At the GGA-PBEsol level, the band of the bend of OH bonded to Si (2 modes per cell) at the reacting site before the step O-HfI3* + H2S → O-HfI2(SH)* + HI (earlier: HfI4 binds at O-H and loses I as HI) on α-cristobalite SiO2(101) with 4.9 single silanols per nm² (1.6 nm² cell) (remark: not checked against measurements; rough, from few k-points) shows an absolute IR intensity A per cell (E ∥ surface, both directions summed) of 220 km/mol.
At the GGA-PBEsol level, the band of the rock of CH3 bonded to N (the 2nd highest in wavenumber of 3 such; one mode per cell) at the reacting site after the step SiMe3* → SiMe2* + Me* (earlier: SiMe3(NMe2) dissociates at its bond to NMe2) on bare Ir(111) (1.0 nm² cell) (remark: not checked against measurements; the product may have lower forms) shows an out-of-plane IR intensity per cell of 0.0 km/mol.
At the GGA-PBEsol level, the band of the torsion of CH3 bonded to N (mixed with the In-N stretch of N bonded to two C and In; skeletal bend at N bonded to two C and In; one mode per cell) at the reacting site after the step SiMe3(NMe2) → SiMe3* + NMe2* on bare InAs(110) (1.6 nm² cell) (remark: not checked against measurements; the product may have lower forms) shows an out-of-plane IR intensity per cell of 2.7 km/mol.
At the r²SCAN+rVV10 level, the band of the wag of SH2 bonded to Zn (mixed with the rock of SH2 bonded to Zn; the lower in wavenumber of 2 such; one mode per cell) at the reacting site after the step S-H* + SiMe3(NMe2) → S-SiMe3* + HNMe2 on zinc-blende ZnS(110) with 1 ML of H₂S (one per surface Zn), one-third dissociated into SH and H (1.2 nm² supercell) (remark: not checked against measurements; the product may have lower forms) shows an out-of-plane IR intensity per cell of 0.6 km/mol.